Computed values

Q: What does r²SCAN+rVV10 give for a monoclinic thallium indium selenide TlIn$_5$Se$_7$(101) slab (P2$_1$/m, No. 11)?
A: The surface energy σ is 0.4 J m⁻².

Q: What does r2SCAN give for an orthorhombic ordered GaAl$_2$O$_5$(100) slab (Pnnm, No. 58)?
A: The surface energy σ is 1.0 J m⁻².

Task: estimate the r²SCAN+rVV10 result for a tetragonal NbXe$_8$I$_7$F$_{56}$(100) slab (I4, No. 79).
Answer: surface energy σ 0.2 J m⁻²

Task: estimate the r2SCAN result for a monoclinic zirconium tungsten oxide ZrW$_2$O$_8$(111) slab (C2/c, No. 15).
Answer: surface energy σ 0.8 J m⁻²